Simulation summary

* Sn<sub>5</sub>InO<sub>3</sub>F<sub>3</sub>Br<sub>3</sub> (P1), pair in the middle configuration: HISS (remark: doubtful: it includes the strain energy of another functional's geometry) interaction energy of the pair (negative for attraction) -0.833 eV
* SnCd<sub>6</sub>Si<sub>5</sub>P<sub>9</sub>As<sub>3</sub> (P1), two solute atoms far from each other: r2SCAN+SOC (remark: doubtful: it includes the strain energy of another functional's geometry) interaction energy of the pair (negative for attraction) -0.036 eV
* W<sub>2</sub>Ir<sub>2</sub>PO<sub>9</sub> (P1), close dopant pair: optB88-vdW (remark: doubtful: it includes the strain energy of another functional's geometry) interaction energy of the pair (negative for attraction) -0.645 eV
* Bi<sub>8</sub>In<sub>7</sub>Hf (Imm2), pair in the middle configuration: PET-OMAD-S (machine-learned potential) interaction energy of the pair (negative for attraction) -0.135 eV
* Hg2B23P10As10Sb5 (P1), middle pair: r²SCAN (remark: doubtful: the reference from which the result counts may be unsound) interaction energy of the pair (negative for attraction) -0.809 eV
* Hf<sub>9</sub>Se<sub>2</sub>S<sub>16</sub> (C2/m), close dopant pair: r2SCAN+D3(BJ) interaction energy of the pair (negative for attraction) 0.013 eV
* Zn<sub>6</sub>Hg<sub>2</sub>SeS<sub>7</sub> (Cm), close dopant pair: Stillinger-Weber (force field) interaction energy of the pair (negative for attraction) 0.042 eV
* Pt<sub>5</sub>CoSc<sub>3</sub>La<sub>6</sub> (C2/m), two solute atoms far from each other: HSE (remark: doubtful: it includes the strain energy of another functional's geometry) interaction energy of the pair (negative for attraction) 0.001 eV
* Pd<sub>2</sub>Hf<sub>2</sub>Te<sub>7</sub>Cl (P-3m1), pair in the middle configuration: r2SCAN+rVV10 (remark: doubtful) interaction energy of the pair (negative for attraction) 1.066 eV
* AlGa<sub>6</sub>TiAs<sub>8</sub> (P1), pair in the middle configuration: SevenNet-0+D3(BJ) (machine-learned potential) interaction energy of the pair (negative for attraction) -0.182 eV
* Mg2Cd2Zn4AsTe7 (Cm), far pair: GGA-PBEsol interaction energy of the pair (negative for attraction) -0.029 eV
* Ga<sub>16</sub>Cd<sub>2</sub>Ag<sub>18</sub>Ca<sub>9</sub> (C2/m), two solute atoms far from each other: MACE-MPA-0 (machine-learned potential) interaction energy of the pair (negative for attraction) -0.003 eV
* ZnTa2SO5 (P1), middle pair: SCAN+rVV10 (remark: doubtful: it includes the strain energy of another functional's geometry) interaction energy of the pair (negative for attraction) 0.218 eV
* Se<sub>18</sub>S<sub>8</sub>I (C2), pair in the middle configuration: HSE06+D3(BJ) (remark: doubtful: it includes the strain energy of another functional's geometry) interaction energy of the pair (negative for attraction) -0.263 eV
* Pd<sub>3</sub>K<sub>3</sub>Rb<sub>3</sub>SiC<sub>5</sub> (P3), two solute atoms far from each other: r²SCAN interaction energy of the pair (negative for attraction) -0.532 eV
* BeSe8 (P1), close pair: HSE12s (remark: doubtful: it includes the strain energy of another functional's geometry) interaction energy of the pair (negative for attraction) -1.347 eV
* Cu<sub>5</sub>FeAg<sub>10</sub> (I4mm), two solute atoms far from each other: GGA-PBEsol (remark: doubtful) interaction energy of the pair (negative for attraction) 0.268 eV
* Mn<sub>6</sub>Ca<sub>3</sub>S<sub>2</sub>I<sub>16</sub> (Cm), pair in the middle configuration: LDA (remark: doubtful: it includes the strain energy of another functional's geometry) interaction energy of the pair (negative for attraction) 0.041 eV
* Al<sub>8</sub>FeMn<sub>7</sub> (I4/mmm), close dopant pair: r²SCAN (remark: doubtful: the cells may differ in a second way, such as a distortion that only some of them made, so their differences needn't come from the stated change) interaction energy of the pair (negative for attraction) -0.582 eV
* Sn<sub>3</sub>ZrS<sub>5</sub>BrTe<sub>2</sub> (Cm), close dopant pair: r²SCAN (remark: doubtful: the reference from which the result counts may be unsound) interaction energy of the pair (negative for attraction) -0.073 eV
* K9Ba9Sb8Te (R3m), close pair: optB88-vdW (remark: doubtful: it includes the strain energy of another functional's geometry) interaction energy of the pair (negative for attraction) 0.175 eV
* Ga<sub>19</sub>Al<sub>2</sub>Ir<sub>6</sub>Sc<sub>3</sub> (C2), close dopant pair: r²SCAN (remark: doubtful: the cells may differ in a second way, such as a distortion that only some of them made, so their differences needn't come from the stated change) interaction energy of the pair (negative for attraction) -0.305 eV
* Cu2As2ClF9 (P1), close pair: r2SCANh (remark: not the ground state; doubtful: it includes the strain energy of another functional's geometry) interaction energy of the pair (negative for attraction) -0.034 eV
* MoNb<sub>5</sub>Ta<sub>2</sub>AsP<sub>7</sub> (Cm), close dopant pair: optB86b-vdW (remark: doubtful: it includes the strain energy of another functional's geometry) interaction energy of the pair (negative for attraction) 0.078 eV
* In<sub>6</sub>Au<sub>5</sub>CuCo<sub>3</sub> (Cm), close dopant pair: HSE (remark: doubtful: it includes the strain energy of another functional's geometry) interaction energy of the pair (negative for attraction) -0.598 eV
* Ta<sub>2</sub>Y<sub>5</sub>LaO<sub>14</sub> (C2/m), two solute atoms far from each other: PET-OMAD-S (machine-learned potential) interaction energy of the pair (negative for attraction) -0.062 eV
* K4Sc2In2PO7 (Cm), close pair: LDA (remark: doubtful: it includes the strain energy of another functional's geometry) interaction energy of the pair (negative for attraction) -2.092 eV
* Fr6Ga8Sn (Cm), close pair: PET-MAD-S 1.6+D3(BJ) (machine-learned potential) interaction energy of the pair (negative for attraction) 0.083 eV
* ZrAl8B18 (C2/m), close pair: HSE12+SOC (remark: doubtful: it includes the strain energy of another functional's geometry) interaction energy of the pair (negative for attraction) -0.157 eV
* ZnBa<sub>2</sub>Si<sub>2</sub>SO<sub>6</sub> (P1), two solute atoms far from each other: PBEsol+D3 (remark: doubtful: it includes the strain energy of another functional's geometry) interaction energy of the pair (negative for attraction) 0.345 eV
* Ir<sub>6</sub>MoTa<sub>5</sub> (Amm2), two solute atoms far from each other: r2SCAN+SOC (remark: doubtful: it includes the strain energy of another functional's geometry) interaction energy of the pair (negative for attraction) 0.089 eV
* As<sub>14</sub>In<sub>2</sub>Te<sub>19</sub> (P1), close dopant pair: r2SCAN+D3(BJ) (remark: doubtful: it includes the strain energy of another functional's geometry) interaction energy of the pair (negative for attraction) -0.083 eV